With LDA, we obtain for CoFeTi2 [P4/mmm] (remark: doubtful: it includes the strain energy of another functional's geometry) a mixing enthalpy with respect to Pm-3m TiFe and Pm-3m TiCo of 5.600 meV per atom.